Computed values

the gas-phase dissociation Mo(O)EtCl⁻ (rearranged) → MoEtCl⁻ (rearranged) + O | ωB97M-V//ωB97X-D3(BJ) (remark: not checked against measurements) | dissociation energy D_0 7.63 eV
GaAs:Ge (F-43m, N_Ge = 6.9×10²⁰ cm⁻³, 3.12% of As sites), periodically repeated neutral dopants, lattice constants fixed at the undoped r2SCAN values, no SOC | r2SCAN (remark: not checked against measurements) | folding-corrected band slope dE/dk at the Fermi surface relative to the undoped band's 1.01 | Bloch character of the unfolded band at the Fermi energy 88 % | site-projected band weight on Ge (Fermi surface) 7.1 % | projected weight of the undoped band on the atom to be replaced, at the Fermi surface 2.3 %
elementary step CCHCHC* → 2CHC* on IrAl(110) (Al/Ir-terminated) | rev-vdW-DF2 (remark: this method missed its lab check) | barrier height from the adsorbed reactant to the transition state 1.85 eV
SiO2(101) surface (α-cristobalite) bearing 4.9 OH/nm² as single silanols, reaction O-MoCl4* + BH3 → O-MoHCl3* + BH2Cl (ligand swap with a co-reactant; following O-H* + MoCl5 → O-MoCl4* + HCl; the grafted Mo is bonded to one O of the surface), 1.63 nm² surface cell | HSE06-D3(BJ)//r2SCAN+rVV10 with a CCSD(T) cluster correction (remark: not checked against measurements) | adsorption energy before reaction (negative if bound) -0.93 eV | reaction energy from separated reactants to separated products -0.19 eV | pre-desorption reaction energy, from separated reactants to adsorbed products -0.89 eV | ΔE_des of the gaseous product 0.70 eV
Al(N(CH3)2)2Cl(ads) on Al3Ti(110) (Al termination) | r2SCAN+rVV10//rev-vdW-DF2 (remark: the same calculation in rev-vdW-DF2 missed its lab check) | adsorption energy E_ads (negative = bound) -3.00 eV | formation energy relative to Al(s), CH4(g), NH3(g), HCl(g) and H2(g) -0.36 eV
bare Mo(110), C atom (in CH3; bonded to 3 H, and to 3 Mo of the surface) of reacted HfCp2Me2 (split into C11H13Hf (on Mo) and CH3 (on Mo)), coverage 0.89 per nm² | RPBE ΔSCF on r2SCAN+rVV10 geometries (remark: its lab check passed, but had no case like this; other products may be lower) | C 1s binding energy (referenced to the Fermi level, calibrated to one measured line) 284.34 eV
isolated Cu adatom on Pd(111) | transition-state theory on PBEsol (remark: the same calculation in r2SCAN+rVV10 missed its lab check on barriers) | single-path hopping rate in the most favorable direction at 25 °C 1.5e+10 s⁻¹ | single-path hopping rate in the most favorable direction at 100 °C 4e+10 s⁻¹
M-phase (P21/c) HfO2 (111) film with 3 layers of metal ions and vacuum on both sides, double-sided H2O adsorption, 4 per side per 49 Å² cell | r2SCAN+rVV10 (remark: not checked against measurements) | average nearest-neighbour bond length in cation plane 1 counted inwards from the surface (mean of upper and lower faces) 2.127 angstrom | average nearest-neighbour bond length in cation plane 2 counted inwards from the surface (mean of upper and lower faces) 2.120 angstrom
amorphous multicomponent oxide with In, Ga and Zn cations in a mole ratio of 2:2:1, O atom (bonded to 1 Ga and 2 Zn; 3.99 Å from the defect) at interstitial H (charge +1; as a hydroxyl; nearest metals Ga at 2.3 Å, Ga at 2.5 Å, Zn at 2.6 Å, In at 2.7 Å and Zn at 3.2 Å) | r2SCAN (remark: such values missed their lab check; a learned potential made the glass) | ¹⁷O quadrupole coupling constant (C_Q) 5.17 MHz | η (EFG) 0.14
N-covered Cu(100) at a coverage of 15.8 N atoms/nm², starting from the clean surface, reaction N(g) → N(surface), 1.01 nm² surface cell | r2SCAN+rVV10 (remark: this method missed its lab check; a rebuilt layer, which a real surface needn't reach) | average reaction energy from zero to this coverage -4.09 eV
neutral Si atom interacting with a neutral Ta atom in vacuum, state: lowest found, energy reference: free atoms | scalar-relativistic CCSD(T) (remark: not checked against measurements; lacks spin-orbit coupling, which matters here; less sure, as one determinant describes the pair poorly) | energy relative to the separated atoms at R = 1.4 Å 19.70 eV | energy relative to the separated atoms at R = 1.8 Å 0.530 eV
Si2N2O (Cmc21), F on O's site next to interstitial H, in its lowest form at each charge | HSE06 (remark: not checked against measurements) | variation in defect formation energy with Fermi level at the top of the valence band, charge state -2, isotropic volume change of -1.5% 51 meV | variation in defect formation energy with Fermi level at the top of the valence band, charge state -2, isotropic volume change of +1.5% -22 meV | formation enthalpy change of the defect in charge state -2 with -2% equibiaxial strain in the (001) plane, Fermi energy at the valence-band edge 58 meV | formation enthalpy change of the defect in charge state -2 with +2% equibiaxial strain in the (001) plane, Fermi energy at the valence-band edge 59 meV | change in defect formation energy at -1% strain under uniaxial stress along [100], charge state -2, Fermi level at the VBM -10 meV | change in defect formation energy at +1% strain under uniaxial stress along [100], charge state -2, Fermi level at the VBM -1 meV
wurtzite AlN with Zn on 25% of the cation sites and Hf on 25% of the cation sites, stress-free, one quasi-random Al24Zn12Hf12N48 cell | r2SCAN (remark: the same calculation in r2SCAN+rVV10 missed its lab check) | electromechanical coupling factor kt² 20.8 %
gaseous ScH3, name: scandium trihydride | B2GP-PLYP-D3(BJ)//ωB97X-D3(BJ) (remark: not checked against measurements) | IE_v 10.01 eV | first adiabatic ionization energy (cation relaxes to a rearranged structure) 7.29 eV | vertical electron affinity 0.58 eV | EA (adiabatic) 0.81 eV | vertical electron detachment energy of the anion 1.01 eV
amorphous indium gallium oxide with an atomic In:Ga ratio of 3:1, O atom (bonded to 4 In; 3.00 Å from the defect) at an O vacancy holding one H (charge +1; as H on metal; the missing O was bonded to 3 In and 1 Ga; nearest metals In at 2.1 Å, In at 2.4 Å, In at 2.5 Å, Ga at 3.2 Å and Ga at 3.4 Å) | LAK on r2SCAN geometries (remark: such values missed their lab check; a learned potential made the glass; includes a lasting rearrangement of the glass) | ¹⁷O quadrupole coupling constant (C_Q) -2.73 MHz
amorphous In-Ga-Zn oxide (In:Ga:Zn = 2:1:3), O atom (bonded to 2 In and 1 Ga; 3.87 Å from the defect) at interstitial H (charge +1; as a hydroxyl; nearest metals Zn at 2.3 Å, Zn at 2.3 Å, Zn at 2.7 Å, Zn at 2.7 Å and Ga at 2.8 Å) | r2SCAN (remark: such values missed their lab check; a learned potential made the glass) | ¹⁷O quadrupole coupling constant (C_Q) 5.49 MHz | η (EFG) 0.17